Calculated properties

r²SCAN+rVV10 run on monoclinic C4H6O2N2 [P21/c, no. 14] finished: shear modulus = 10.4 GPa, Young's modulus = 27.1 GPa, Poisson ratio = 0.30, density = 1.72 g/cm³, hydrostatic bulk modulus = 20.3 GPa, universal anisotropy index = 3.5